{"formula": "4H-SiC", "case": "Mg at the Si position, 4H polytype, charge -1, spin 1/2, on the quasi-cubic site of Si, about Cs symmetry, nucleus: Si with 4 C at 1.86 to 1.89 Å, 1.86 Å from the atom with the most spin", "xc": "hybrid DFT (HSE06)", "net spin on the atom (in its Voronoi cell) [electrons]": 0.004, "net s spin on the atom (in its PAW sphere) [electrons]": -0.003, "net p spin on the atom (in its PAW sphere) [electrons]": -0.008, "net d spin on the atom (in its PAW sphere) [electrons]": 0.010}
{"formula": "surface reaction CH₃C(CH₂)O_ads → CH₂C(CH₂)O_ads + H_ads on single-crystal Ru(10-15)", "xc": "rev-vdW-DF2", "remark": "this method missed its lab check", "activation barrier from the adsorbed reactant [eV]": 0.43}
{"formula": "magnesium oxide (MgO)", "case": "B at an interstitial site, in the q = +3 charge state", "xc": "hybrid DFT (HSE06)", "distance from B to O (the 4 nearest O) [Å]": 1.49, "stretching force constant between B and O (the 4 nearest O) [eV/Å²]": 8.6, "distance from B to Mg (the 4 nearest Mg) [Å]": 2.16, "stretching force constant between B and Mg (the 4 nearest Mg) [eV/Å²]": 8.7}
{"formula": "Ni(cyclo[CCHCHCHCH]) adsorbed on Al/Ni-terminated NiAl(110) precovered with 1.8 Ni(Cp) per nm²", "case": "slab cell with a surface area of 1.64 nm²", "xc": "RPBE//rev-vdW-DF2", "remark": "the same calculation in rev-vdW-DF2 missed its lab check on clean surfaces; the clean surface's cell may differ in width", "change in adsorption energy from the clean surface (positive if weaker) [eV]": 0.28}
{"formula": "anatase TiO2 with 1 Ga for Ti and 1 interstitial Li in 16 formula units", "case": "lowest arrangement found, stress-free, space group C2, the ideal anatase cell's axes a ≤ b", "xc": "r2SCAN+rVV10", "remark": "not checked against measurements", "lattice constant a [Å]": 3.789, "lattice constant b [Å]": 3.789, "lattice constant c [Å]": 9.503, "volume per formula unit [Å³]": 34.10}
{"formula": "Rh(CH₂CHCH₂)* on Al/Rh-terminated RhAl(110)", "xc": "r2SCAN+rVV10//rev-vdW-DF2", "remark": "the same calculation in rev-vdW-DF2 missed its lab check", "formation energy (against Rh(s), CH4(g) and H2(g)) [eV]": 3.15}
{"formula": "a-HfO₂ with a surface OH coverage of 6.7 per nm²", "case": "reaction OH* + triazole → C2H2N3* + H2O (triazole = 1,2,4-triazole), surface cell area 1.19 nm², p = 10 Pa", "xc": "transition-state theory on optB88-vdW//r2SCAN+rVV10", "remark": "r2SCAN+rVV10 missed its lab check on sticking probabilities; a lower path may exist; one patch of a glass that a learned potential made", "Arrhenius activation energy of the reaction from the adsorbed state (250 °C) [eV]": 0.62, "log10 of the rate constant of the reaction from the adsorbed state in s⁻¹ (250 °C)": 6.8, "log10 of the reaction probability per collision (250 °C)": -0.1}
{"formula": "Ta3N5", "sg": "Cmcm", "case": "interstitial Ni", "xc": "r2SCAN with HSE06 band edges", "remark": "a lower state may be missing; less sure for a partly filled d or f shell", "transition level above valence band (+3/+2) [eV]": 0.43, "transition level below conduction band (+3/+2) [eV]": 1.84, "transition level above valence band (+2/+1) [eV]": 1.02, "transition level below conduction band (+2/+1) [eV]": 1.25, "transition level above valence band (+1/0) [eV]": 1.74, "transition level below conduction band (+1/0) [eV]": 0.53}